Simulation summary

silicon-doped ZrO₂ in the polar Pca2_1 phase, Si on 6.25% of cation sites ((111) film at +1% biaxial strain, one quasi-random Zr30Si2O64 cell, uniform polarization reversal with the polar and spacer layers swapping roles) was studied in r²SCAN+rVV10 (remark: the polar phase is strongly distorted), where its mean anion travel with respect to the cation sublattice equals 0.415 Å and its path-averaged Z* per anion equals -1.96 e. A C atom (in C5H5; bonded to H and 2 C, and to Ir of the surface; one of 5 alike) of the adsorbed product of the step RuCp2 → Ru(C5H5)* + C5H5* on Ir(111), with a quarter layer of O in fcc hollows (2×2) (coverage 0.98 per nm²) was studied in r²SCAN on r²SCAN+rVV10 geometries (remark: the product may have lower forms), where its ground-state QTAIM charge of C equals -0.11 e, its Bader charge of C with the core hole (hole charge included) equals -1.17 e, its adsorbate's uptake of Bader electrons in response to core ionisation (overstates the charge transfer) equals 0.89 and its spread of initial-state C 1s binding-energy shifts over like sites (maximum minus minimum) equals 0.45 eV. Within scalar-relativistic CCSD(T), a pair of neutral Rb and Te atoms in vacuum (lowest electronic state found, classical scattering by the repulsive part of the potential, by centre-of-mass energy) (remark: not checked against measurements) is found to have a σ_MT(E = 100 eV) of 5.66 Å², a σ_MT(E = 300 eV) of 3.43 Å², a σ_MT(E = 1000 eV) of 1.86 Å² and a σ_MT(E = 3000 eV) of 0.974 Å². Within optB88-vdW//r²SCAN+rVV10, the reaction butanal → C4H7O* + H* (as an enolate) on hydroxylated m-ZrO₂(1̄11), bridging OH coverage 4.5 nm⁻² (1.33 nm² cell) (remark: not checked against measurements) is found to have a ΔE_r for forming the adsorbed products from the non-interacting reactants of -0.92 eV. the gas-phase reaction Ir(C5Me5)(CO)2 + NH3 → Ir(NH2)(CO)2 + C5Me5H was studied in PBE0-D3(BJ), where its magnitude of the imaginary frequency at the transition state equals 389 cm-1, its d_TS(N-H), breaking bond equals 1.519 Å, its d_TS(Ir-C), breaking bond equals 3.241 Å, its forming C-H bond length in the transition state equals 1.219 Å and its forming Ir-N bond length in the transition state equals 2.064 Å. Within r²SCAN+rVV10//rev-vdW-DF2, the reaction Ti(N(CH3)2)3Cp(NH)* → Ti(N(CH3)2)2Cp(NH)* + N(CH3)2* on N/Ti-terminated TiN(100) (remark: the same calculation in rev-vdW-DF2 missed its lab check) is found to have a forward activation barrier from the adsorbed reactant of 0.03 eV. the Σ3 (221̄)/(001) ATGB with a [11̄0] tilt axis in bcc-Mo was studied in DFT-PBEsol (remark: the same calculation in r2SCAN missed its lab check), where its grain boundary energy per unit area equals 1.356 J/m^2. Within ωB97X-D3(BJ), gaseous Sr(OH)⁻ (singlet, anion of: hydroxostrontium) is found to have a harmonic normal-mode frequency no. 1 of 4 counted from the lowest of 272 cm-1, a harmonic normal-mode frequency no. 2 of 4 counted from the lowest of 276 cm-1, a harmonic normal-mode frequency no. 3 of 4 counted from the lowest of 457 cm-1 and a harmonic normal-mode frequency no. 4 of 4 counted from the lowest of 3984 cm-1. The reaction [C5HF6O2]* + Hf(NMe2)4 → NMe2* + [C5HF6O2]Hf(NMe2)3 (Hf(NMe2)4 = tetrakis(dimethylamido)hafnium) at a full inhibitor layer of hexafluoroacetylacetone (enol) (bound by Hhfac + NH2* → C5HO2F6* + NH3; 1.7 per nm²), less one molecule per cell, on NH₂/NH-terminated amorphous Si₃N₄ (4.3 NH₂/nm², 4.3 NH/nm²) (1.16 nm² cell) was studied in HSE06-D3(BJ)//r²SCAN+rVV10 (remark: not checked against measurements; its edge-sharing tetrahedra may be unusually reactive; one patch of a glass that a learned potential made; the slab has a lower form), where its ΔE_r for forming the adsorbed products from the non-interacting reactants equals -1.89 eV and its reaction energy to the fully separated products, referenced to the separated reactants equals -0.88 eV. aqueous-phase rupture of the Si–O linkage by H₃PO₄ in gallium silicate modeled as the cluster Si(OH)₃-OGa(OH)₂(H₂O) (3 further explicit waters, etchant at 1 mol/L, associative path) was studied in ωB97M-V/SMD//B3LYP-D4 (remark: this method missed its lab check; includes the metal's uptake of water; the metal may hold too few waters; forms with a further bridge, which can be much lower, were left out), where its free energy of the pre-reaction complex with respect to the isolated reactants at 25 °C equals -21.5 kJ/mol, its Gibbs activation energy ΔG‡ of TS1 measured from the separate reactants (2 H transfers with formation of the Si-O bond, 25 °C) equals 44.4 kJ/mol, its relative Gibbs energy of the intermediate adduct (25 °C, separated reactants taken as zero) equals 30.4 kJ/mol and its Gibbs energy ΔG of the post-reactive complex relative to the reactants at infinite separation (25 °C) equals -2.0 kJ/mol. The etch step (*Si)GeH3 → *SiH + GeH2(g) (GeH2 leaving; once the site has reacted with 2 H2) on H-terminated Si₀.₅Ge₀.₅(100)-(2×1) with one H per dimer atom (at the Ge that starts bonded to H at 1.53, H at 1.53, H at 1.54 and Si at 2.39 Å, whose 1.53 Å bond breaks, whose 2.39 Å bond breaks, 1.22 nm² cell) was studied in HSE06-D3(BJ)//r²SCAN+rVV10 with a ωB97M-V cluster correction (remark: r2SCAN+rVV10 missed its lab check on desorption; may include the relief of strain in an etched pit; one random arrangement of the alloy), where its reaction energy to separated products equals 1.90 eV. Within HISS, Pd_Al in corundum (Al₂O₃) (net spin 2 μB at charge -1 and 1 μB at charge -2) (remark: the carrier changes its orbital on the way; such barriers missed their lab check, and real ones can be far lower) is found to have a Marcus activation energy for electron capture by the defect in charge state -1 of 0.35 eV.